Crystal & Space group & System & Theory & Result \\
\hline
TiCoCuAl & F-43m & - & PET-OMat-S (machine-learned potential) & formation energy per atom -0.42 eV atom⁻¹ \\
Mo2N & I41/amd & +1.2% shear strain between [110] and [001] & DFT-r2SCAN & average nearest-neighbor distance 2.092 Å; distance from nitrogen to the closest atom in its first coordination shell 2.092 Å; largest N–ligand distance in the first coordination shell 2.133 Å \\